{"compound": "K2TlVSe4", "space_group": "I-42m", "system": "(100) surface, 7.8 Å film", "method": "DFT-PBEsol", "CBM depth below vacuum [eV]": 4.15}
{"compound": "Ir₂IBr₅", "space_group": "P1", "method": "rev-vdW-DF2", "remark": "doubtful", "directional harmonic mean hole mass ⟨1/mh*⟩⁻¹ [m₀]": 1.994}
{"compound": "Sc₃RhNi₂Sn₃", "space_group": "P-62m", "method": "PET-OMat-S (machine-learned potential)", "incompressibility [GPa]": 112}
{"compound": "PtPd4Bi", "space_group": "C2/m", "method": "MS0", "remark": "doubtful: it includes the strain energy of another functional's geometry", "ΔHf [eV/atom]": -0.14}
{"compound": "Ga₄TeSe₃", "space_group": "P2₁/m", "system": "neutral Se on the Ga site (SeGa) (site 1 of 4), 32-atom host supercell, chemical potentials taken from the elemental phases", "method": "r2SCAN+rVV10", "remark": "doubtful: it includes the strain energy of another functional's geometry", "defect formation energy [eV]": 2.42}
{"compound": "MgRuO4", "space_group": "P2/c", "method": "HSE03", "calculated energy band gap [eV]": 0.00}
{"compound": "Ni₆AlTe₂", "space_group": "Cm", "system": "neutral Al monovacancy (VAl), 36-atom host supercell, chemical potentials taken from the elemental phases", "method": "DFT-HSE06", "remark": "doubtful: it includes the strain energy of another functional's geometry", "defect formation energy [eV]": 4.46}
{"compound": "Pb₃SnO₆(11-20) slab", "space_group": "R-3", "system": "5.9 Å slab", "method": "DFT-r2SCAN", "CBM depth below vacuum [eV]": 3.71}
{"compound": "ZrTiMoPd", "space_group": "F-43m", "system": "(110) surface, 6.8 Å film", "method": "DFT-r2SCAN", "surface energy γ [J m⁻²]": 2.17}
{"compound": "LiFeSnPbO₆", "space_group": "R3", "method": "DFT-PBEsol", "remark": "doubtful: the cell and its end members may not have kept one structure", "ΔH_mix relative to LiFePb₂O₆ (R3) and LiFeSn₂O₆ (R3) [meV atom⁻¹]": -18.56}
{"compound": "Sc₂In₂GaN₅", "space_group": "C2/m", "method": "PET-OMat-S+D3(BJ) (machine-learned potential)", "ΔHf [eV/atom]": -0.79}
{"compound": "HgZn₂S₂Te(100) slab", "space_group": "Imm2", "system": "6.0 Å slab", "method": "DFT-HSE06", "average nearest-neighbour interatomic distance [Å]": 2.393, "height difference between the highest and lowest nuclei in the film [Å]": 4.921, "closest atom–atom distance [Å]": 2.279}
{"compound": "CaTiGeO5", "space_group": "C2/c", "system": "Bi substituting for Ge, 1 in 4", "method": "SOGGA", "net μ_spin per cell [Bohr magnetons]": 1, "largest atomic spin magnetic moment [Bohr magnetons]": 0.230}
{"compound": "V₄AgGaC₂(11-20) slab", "space_group": "P-6m2", "system": "7.2 Å slab", "method": "WC", "D(E) averaged from about 0.2 eV below to about 0.2 eV above EF [states/eV per atom]": 0.828}
{"compound": "Cs2MoOF5", "system": "(100) film, about 10 Å thick ({110} on the underlying cubic axes), with Cl for the outermost F", "method": "HSE12", "ionization potential (IP) [eV]": 7.03}
{"compound": "La₄IrO₇", "space_group": "C2/m", "method": "DFT-r2SCAN", "a-axis lattice constant [Å]": 13.62, "b-axis length [Å]": 3.936, "c-axis lattice parameter [Å]": 9.493}